First-principles data

AgFeSe₂ (space group Pna2₁)
functional: r²SCAN
formation energy: -0.32 eV per atom

LaCoGe₂ (space group Cmcm)
functional: r²SCAN
formation energy: -0.66 eV per atom

LiGaO2 (space group Pna21)
functional: r²SCAN
formation energy: -2.22 eV per atom

Sc11ThN12 (space group C2/m)
functional: r²SCAN
formation energy: -2.09 eV per atom

PtIn (space group P6/mmm)
functional: r²SCAN
formation energy: -0.61 eV per atom

Be₂AlGeSiN₅ (space group Cc)
functional: HSEsol
formation energy: -1.18 eV per atom

LiGdGe₃₀Te₂₄Se₈ (space group Cm)
functional: r²SCAN+rVV10
formation energy: -0.15 eV per atom

Zr5ZnSb2 (space group I4/mcm)
functional: r²SCAN+rVV10
formation energy: -0.69 eV per atom